* GeSiO$_{4}$ (space group I$\bar{4}$m2, no. 119), keeping the SnSiO$_{4}$ lattice: HSE06 hybrid DFT theoretical band-gap energy 3.6 eV
* NbTaLi$_{2}$O$_{6}$ (space group C2/c, no. 15): r2SCAN meta-GGA theoretical band-gap energy 4.2 eV
* Ta$_{3}$NbSi$_{4}$ (space group Pmm2, no. 25): rev-vdW-DF2 theoretical band-gap energy 0.0 eV
* BeSnSi2P4 (space group I-4), at 4 GPa: GGA-PBE theoretical band-gap energy 0.0 eV